Computed values

Compound & Case & Functional & Shortest N-Ru distance (adsorbate N, surface Ru) [Å] & Intra-adsorbate N–N bond length [Å] \\
\hline
N2 adsorbed on Ru(0001) precovered with 2.9 PF3 per nm² & 1.02 nm² cell & rev-vdW-DF2 & 1.98 & 1.12 \\